Simulation summary

compound  space group  method  electronic permittivity by r2SCAN  lab value
Rh2O3(II)-type alumina  -  r²SCAN  3.18  Al2O3 (phase not stated): electronic permittivity 3.13
ordered Mg0.25Zn0.75Se  I-42m, No. 121  r²SCAN  5.76  -
Ba3Lu2O5Cl2  I4/mmm  r²SCAN  3.67  -
O3-lithium cobalt oxide  -  r²SCAN  6.00  -
(SF6)(F2)  P-1  r²SCAN  1.79  -
AsSe2  C2/m, No. 12  r²SCAN  9.61  -
LiAl2TaW2N6  C2221, No. 20  r²SCAN  10.42  -
V2W8Mo2O35  P1  r²SCAN  5.34  -
Y6O6(CN2)2Te  P-3m1, No. 164  r²SCAN  4.53  -
LaMgSiPS6  R3  r²SCAN  4.75  -
CuGaSiTe4  I-4, No. 82  r²SCAN  11.25  -
hexagonal gallium(III) sulfide  -  r²SCAN  5.46  Ga2S3 (γ, F-43m): electronic permittivity 5.8 (298 K, infrared reflectivity)
PbCu12Zn6Ge5S24  C2  r²SCAN  9.55  -
SiTeS  P21/c  r²SCAN  6.08  -
Hf3Zr5O15  P1  r²SCAN  5.63  -
BeZn2Si3As6  C2, No. 5  r²SCAN  10.56  -